Calculated properties

TlBa$_2$NbO$_6$ [Fm$\bar{3}$m]; DFT (r2SCAN); net moment 0.00 μB/atom
PbTi4Ge6MoF32 [Pm]; r2SCAN+U+rVV10 (remark: the magnetic order is undecided); net moment 0.09 μB/atom
InHf$_2$GeTe$_2$ [P$\bar{4}$m2]; r2SCAN+rVV10; bulk modulus 101 GPa
Ag$_3$SbSe$_2$S$_2$ [C2]; r2SCAN+rVV10; volume 24.3 Å³/atom
HfPt$_5$Be(112) [P4/mmm]; DFT (r2SCAN); work function 5.16 eV
cubic AlV$_2$O$_4$, species: O2; DFT (r2SCAN); energy given off on taking up O2 6.91 eV per molecule; mass that the first step takes up as O2 4.1 %
AcP (actinium phosphide) [Fm$\bar{3}$m]; DFT (r2SCAN); density 6.81 g/cm³; energy above competing phases -247 meV/atom; cohesive energy 5.21 eV/atom
Cs$_2$(S$_7$O$_{22}$)(SO$_3$) [P1]; hybrid DFT (HSE06); theoretical least direct gap 6.33 eV